Calculated properties

Compound	Symmetry	Case	Theory	Remark	Segregation energy (on the site nearest the fault plane, negative if bound) [eV]
Ru	P63/mmc	Ni on Ru's site at the I1 stacking fault on (0001)	RPBE on r2SCAN geometries	not checked against measurements; the reference site may not be converged	-0.147